Calculated properties

the reaction HCOOH* → CHOH* + O* on Ir(111) precovered with 7.8 Cl per nm² (1.03 nm² cell) was studied in rev-vdW-DF2 (remark: the layer rearranges into a higher form than its reference, and a lower one may exist; the search may have missed a lower arrangement of the layer), where its O-C separation at the saddle point for the dissociating bond equals 2.07 Å, its modulus of the imaginary harmonic frequency of the transition structure on a rigid slab equals 224 cm⁻¹, its q_Bader(ads) at the TS equals -0.45 e and its ZPE correction to the forward barrier equals -0.04 eV.
interfacial Ti at coincident Ir(111)/TiN(001) (1.02 nm² of interface per solute atom, surface cell ratio 16:11, relative rotation 4.3°, residual TiN strain 3.6% / 0.3%) was studied in r2SCAN meta-GGA (remark: not checked against measurements; an idealized interface, with no sites tried inside the TiN), where its free-surface segregation energy of a solute from a substitutional site in bulk Ir to the Ir fracture surface (negative if bound) equals -0.38 eV.
GdScO3 perovskite (P-1 film in (110) orientation, strained 0% along both in-plane directions, a ≤ b in the pseudocubic basis) was studied in PBEsol on r2SCAN+rVV10 geometries (remark: not checked against measurements), where its a-axis Born effective charge averaged over the O atoms equals -2.71 e, its bb component of the Born effective charge tensor averaged over O sites equals -2.48 e and its ⟨Z*cc⟩ of O equals -2.71 e.
Within rev-vdW-DF2, an ordered monolayer of the amine C4H11N (R-NH2 → RNH2*, R = butyl) on bare rutile TiO2(110) (grafting density 3.49 molecules/nm², 2 per simulation cell) (remark: this kind of calculation missed its lab check; sensitive to the slab's thickness; such tilts were far too large) is found to have an average angle between the molecular tails and the surface normal of 63 degrees.
The Zr_Al-Zr_Al associate in α-Al2O3 (lowest-energy structure taken separately for each charge) was studied in r2SCAN meta-GGA (remark: the spin is unsure; its two charges lie on unlike sites or axes; not checked against measurements), where its (-1/0) CTL above the VBM equals 5.78 eV, its pressure dependence of the (0/-1) level above EV, d(ET − EV)/dP equals 21 meV/GPa and its ∂(E_CBM − ε(0/-1))/∂P equals 28 meV/GPa.
Within r2SCAN+rVV10//rev-vdW-DF2, Al(CH3)2Cl adsorbed on Al-terminated γ-TiAl(110) precovered with 6.6 I per nm² (supercell area of 1.37 nm²) (remark: the same calculation in rev-vdW-DF2 missed its lab check on clean surfaces; the surface itself rearranges; the layer rearranges into a higher form than its reference, and a lower one may exist; an adsorbed state may be short-lived; may include a further rebuilding of the surface; the slab's lower magnetic state isn't used; it binds differently on the clean surface) is found to have an adsorption energy relative to that on the clean surface (positive = destabilized) of 0.60 eV.
Within r2SCAN on HSE06 geometries, the Mo_In-Ga_In associate in c-In2O3 (charge +1, spin 1, on the In site with 6 O at a mean 2.18 Å and the In site with 6 O at a mean 2.19 Å, about C1 symmetry, nucleus: In with 6 O at 2.13 to 2.27 Å, 3.33 Å from the atom with the most spin) is found to have a CQ(¹¹⁵In) of -114 MHz and a net spin within the atom's Voronoi cell of 0.008 electrons.
gaseous VS (name: vanadium monosulfide) was studied in binary-encounter-Bethe (BEB) theory on G0W0 levels//ωB97X-D3(BJ) (remark: not checked against measurements), where its maximum total EI cross section equals 9.56 Å² and its position of the maximum in the electron ionisation cross-section equals 62 eV.
An ordered monolayer of the phosphonic acid C6H2F5O3P (R-PO(OH)2 → RPO3H* + ½ H2, R = pentafluorophenyl) on bare Ag(111) surface (grafting density 2.78 molecules/nm², 1 per simulation cell) was studied in rev-vdW-DF2 (remark: this kind of calculation missed its lab check; such tilts were far too large), where its off-normal tilt of the molecular chains equals 36 degrees.
Within transition-state theory with Eckart tunneling on ωB97M-V//ωB97X-D3(BJ), the gas-phase reaction ZrCl2I2 + HI → ZrClI3 + HCl (remark: this method missed its lab check on rates) is found to have a common logarithm of the high-pressure limiting rate coefficient in cm³ molecule⁻¹ s⁻¹ at 100 °C of -19.9, a common logarithm of the high-pressure limiting rate coefficient in cm³ molecule⁻¹ s⁻¹ at 200 °C of -18.5, a common logarithm of the high-pressure limiting rate coefficient in cm³ molecule⁻¹ s⁻¹ at 300 °C of -17.6 and a common logarithm of the high-pressure limiting rate coefficient in cm³ molecule⁻¹ s⁻¹ at 400 °C of -16.9.
Within rev-vdW-DF2, Ru(cyclo[CH2CHCHCHCHCH]) adsorbed on Ru(0001) precovered with 3.9 CO per nm² (supercell area of 1.02 nm²) is found to have a net Bader charge of the adsorbate of 0.34 e, a ΔΦ_ads of -0.98 eV and a highest harmonic wavenumber of the adsorbate of 3112 cm⁻¹.
Within r2SCAN ΔSCF on r2SCAN+rVV10 geometries, a Hf atom (in C6H18HfN3; bonded to 3 N, and to 3 N of the surface) of the adsorbed product of the step N-H* + Hf(NMe2)4 → N-Hf(NMe2)3* + HNMe2 on θ-TaN(0001), with a full layer of NH in the places of the next N (adsorbate coverage of 1.12 per nm²) (remark: not checked against measurements; an idealized termination; the program warned about the relaxation's electronic state; the slab is probably too thin, so it may be 0.4 eV off; the product may have lower forms; less sure for a transition metal in a compound) is found to have a ΔBE Hf 4f7/2 + φ (ref. Hf bonded to 4 N in gaseous Hf(NMe2)4, φ of the adsorbate-free surface) of -2.17 eV, an initial-state part of the Hf 4f7/2 shift (relative to Hf bonded to 4 N in gaseous Hf(NMe2)4, after adding the adsorbate-free surface's work function) of -0.31 eV and a final-state (screening) part of the Hf 4f7/2 shift (relative to Hf bonded to 4 N in gaseous Hf(NMe2)4, after adding the adsorbate-free surface's work function) of -1.86 eV.
gaseous SiMe3(hfac) (name: (hexafluoroacetylacetonato)trimethylsilane) was studied in ωB97M-V//ωB97X-D3(BJ), where its proportion of C 2p character in the vertically ionised molecular orbital equals 58 %, its proportion of O 2p character in the vertically ionised molecular orbital equals 35 % and its r_rms of the orbital vacated on vertical ionisation equals 1.9 Å.
Within r2SCAN meta-GGA, a P_i center in RhAl (Pm-3m, No. 221) (ground-state configuration, P adjacent to 2 Al and 4 Rh) is found to have a net Bader charge of phosphorus of -1.17 e and a V_Bader(P) of 15.1 Å^3.
The Cu_i-Ba_Hf associate in monoclinic HfO2 (charge 0, spin 1/2, about C1 symmetry, nucleus: Ba with 7 O at 2.35 to 2.62 Å, part of the defect, 3.13 Å from the atom with the most spin) was studied in PBEsol on HSE06 geometries, where its net spin within the atom's Voronoi cell equals -0.001 electrons.
Within r2SCAN meta-GGA, Al3Sc (Pm-3m) (L12 structure, in uniaxial strain normal to (111), lateral lattice held) is found to have a true stress at 1.2% tensile strain of 2.41 GPa, a true stress at 3% tensile strain of 5.53 GPa, a true stress at 6% tensile strain of 9.59 GPa, a true stress at 9% tensile strain of 12.5 GPa, a true stress at 12% tensile strain of 14.6 GPa and a true stress at 15% tensile strain of 15.8 GPa.